{"compound": "lone iridium atom on a free-standing one-layer 1T-TiS2 membrane with two S vacancies, one in each face and as near each other as possible", "method": "HSE06+rVV10 on r²SCAN+rVV10 geometries", "remark": "the same calculation in r2SCAN+rVV10 missed its lab check; includes a lasting relaxation of the sheet; the empty opening is metastable", "binding energy at the global-minimum site with respect to the free atom, positive if bound [eV]": 6.13, "transition-state energy for penetration relative to the free atom [eV]": -4.89, "most favourable site energy, adatom on the perfect sheet taken as zero [eV]": -1.17, "relative energy of the pass-through transition state (zero: adatom on pristine sheet) [eV]": 0.08}
{"compound": "lone zinc atom on a free-standing one-layer 1H-NbS2 membrane with one vacant S column (two S atoms missing)", "method": "rev-vdW-DF2", "remark": "the same calculation in r2SCAN+rVV10 missed its lab check", "binding energy at the global-minimum site with respect to the free atom, positive if bound [eV]": 1.53, "transition-state energy for penetration relative to the free atom [eV]": 0.23, "formation energy at the most stable site, referenced to bulk Zn [eV]": -0.43, "E_TS for penetration vs. bulk Zn [eV]": 1.33, "most favourable site energy, adatom on the perfect sheet taken as zero [eV]": -0.37, "relative energy of the pass-through transition state (zero: adatom on pristine sheet) [eV]": 1.39}